Calculations on oxygen interstitial in a-In2O3 (at a site where it rests at charge 0 as a peroxide ion, with O bonded to In at 2.18 Å, In at 2.49 Å, In at 2.54 Å, and O bonded to In at 2.11 Å, In at 2.36 Å, In at 2.45 Å) with HSE06 (relaxed in HSE06) (remark: a learned potential made the glass; not checked against measurements, and a related check on crystals missed; one site in one model) yield a transition level below conduction band (0/-1) of 0.62 eV, a transition level below conduction band (-1/-2) of 1.34 eV, a transition level above valence band (0/-2) of 0.97 eV, a transition level above valence band (0/-1) of 1.33 eV and a transition level above valence band (-1/-2) of 0.61 eV.
With r2SCAN on r2SCAN+rVV10 geometries, we obtain for reacted SiI4 (split into ISi (on Cu) and 3 × I (on Cu)) on clean Cu(111) (θ = 1.14 nm⁻²) (remark: other products may be lower) a work function with the adsorbate of 4.71 eV.
With r2SCAN, we obtain for the hcp-Re(0001)/fcc-Rh(111) heterointerface (listed bottom to top, strain ≤ 1.3%, close-packed rows parallel) (remark: this method missed its lab check; an idealized interface; it has moments that may be an artifact) a work of adhesion (between the lower Re and the upper Rh) of 5.67 J/m².
With r2SCAN, we obtain for an O vacancy in a stack of orthorhombic Hf0.5Zr0.5O2 between W(001) electrodes (4.0 Å from the surface atomic plane of the electrode at interface 2, on an orthorhombic Hf0.5Zr0.5O2 site coordinated to 1 Hf and 2 Zr, areal concentration 7.5×10¹³ cm⁻²) (remark: one site in one model; unstable Bader basins) a number of Bader electrons that the electrode gains from the defect of 0.00.
Calculations on the surface reaction Co(CO)3(NO)(a) → Co(CO)3(a) + NO(a) on Si-terminated CoSi2(111) with O preadsorbed at 2.7 atoms nm⁻² (simulation cell of 1.12 nm² in the surface plane) with optB88-vdW//rev-vdW-DF2 (remark: the same calculation in rev-vdW-DF2 missed its lab check on clean surfaces' barriers; the surface itself rearranges; the clean surface's value is doubtful; DFT didn't follow the whole path) yield an energy of the transition state less that on the clean surface, both relative to the gas of 0.10 eV.
With RPBE//rev-vdW-DF2, we obtain for the splitting of surface-bound CH3CH2CHC into surface-bound CH3CHCHC and one hydrogen adatom on the nickel/silicon-terminated (010) face of NiSi (b the shortest axis, c the longest) an activation barrier from the adsorbed reactant of 0.82 eV.
Calculations on the W(CH3C(CH2)(CH3)N) adsorbate on the W(110) slab with rev-vdW-DF2 yield a shortest bond from adsorbate W to surface W of 2.49 Å, a shortest bond from adsorbate N to surface W of 2.08 Å, a W-C bond length within the adsorbate of 2.15 Å, a longest C-C bond length within the adsorbate of 1.54 Å and a C-N bond length within the adsorbate of 1.51 Å.
With a collision-limit estimate on CCSD(T)//PBE0-D3(BJ), we obtain for the gas-phase reaction GaCpCl2 → GaCl2 + Cp (remark: not checked against measurements) a log10 of an upper bound on the high-pressure rate constant in s⁻¹ (200 °C) of -9.7, a log10 of an upper bound on the high-pressure rate constant in s⁻¹ (300 °C) of -4.6 and a log10 of an upper bound on the high-pressure rate constant in s⁻¹ (400 °C) of -1.0.
With RPBE-D3//r2SCAN+rVV10, we obtain for AlEt3 adsorbed on bare monoclinic ZrO2(-111) (coverage 0.75 per nm², intact) (remark: not checked against measurements; counts from the monomer, though the vapour can be largely dimers) an adsorption energy (negative if bound) of -2.16 eV.
Calculations on an inhibitor layer of ethanethiol (bound by EtSH → C2H5S* + ½ H2) on clean Mo(110) (lateral cell area: 1.54 nm²) with r2SCAN+rVV10 (remark: this method missed its lab check on layers' densities and losses) yield a reaction energy per added molecule (from 0 to 0.7 per nm²) of -2.87 eV, a reaction energy per added molecule (from 0.7 to 1.3 per nm²) of -2.81 eV, a reaction energy per added molecule (from 1.3 to 2.6 per nm²) of -2.77 eV, a reaction energy per added molecule (from 2.6 to 3.3 per nm²) of -2.63 eV, a reaction energy per added molecule (from 3.3 to 4.6 per nm²) of -2.54 eV and a reaction energy per added molecule (from 4.6 to 5.2 per nm²) of -2.11 eV.
With PBE0-D3(BJ)//ωB97X-D3(BJ), we obtain for gaseous WCl6 (name: tungsten hexachloride) (remark: not checked against measurements) a vertical ionization energy of 10.80 eV, an adiabatic ionization energy of 10.06 eV, a vertical electron affinity of 3.85 eV, an adiabatic electron affinity of 4.06 eV and an anion vertical detachment energy of 4.18 eV.
With harmonic transition-state theory on r2SCAN+rVV10//rev-vdW-DF2, we obtain for Ni–F bond scission of NiF* to Ni* + F* over the Si termination of NiSi2(111) (remark: the same calculation in rev-vdW-DF2 missed its lab check on barriers; the saddle is mainly another motion than the bond's breaking) a log10 of the forward rate constant in s⁻¹ (200 °C) of 11.9, a log10 of the forward rate constant in s⁻¹ (300 °C) of 11.9, a log10 of the forward rate constant in s⁻¹ (400 °C) of 11.9 and a log10 of the backward rate constant in s⁻¹ (300 °C, per site at unit coverages) of -2.5.
With PBEsol, we obtain for the band of the antisymmetric deformation of GeH3 bonded to Si (2 modes per cell) at the reacting site after the step GeH4(g) → GeH3* + H* (at the two atoms of one dimer (bare Si and bare Si)) on clean Si(001)-2×1 (2.4 nm² cell) (remark: not checked against measurements; the product may have lower forms) an infrared intensity (per cell, field normal to the surface) of 1.4 km/mol.
Calculations on the As_{C} defect in 4H-SiC (4H, C(h) site, q = +1) with r2SCAN yield a displacement of As from the lattice site of 0.01 Å.
With binary-encounter-Bethe (BEB) theory on Hartree-Fock orbitals with an ωB97M-V threshold, we obtain for gaseous InMe3(NMe3) (name: trimethyl(trimethylamine)indium) (remark: not checked against measurements) an electron-impact ionization rate coefficient (Maxwellian electrons, kT = 2 eV) of 8.3e-16 m³/s, an electron-impact ionization rate coefficient (Maxwellian electrons, kT = 3 eV) of 5.5e-15 m³/s, an electron-impact ionization rate coefficient (Maxwellian electrons, kT = 5 eV) of 3.2e-14 m³/s and an electron-impact ionization rate coefficient (Maxwellian electrons, kT = 10 eV) of 1.6e-13 m³/s.
Calculations on the reaction H2O(g) → OH* + H* (dissociative adsorption; OH goes to the Al atom and H to the N atom) at two top atoms that surface each other across a trough (bare Al and bare N) on unpassivated clean AlN(10-10) surface (1.23 nm² slab cell) with HSE06-D3(BJ)//r2SCAN+rVV10 (remark: not checked against measurements) yield a reaction energy (from the separated reactants to the product) of -2.79 eV.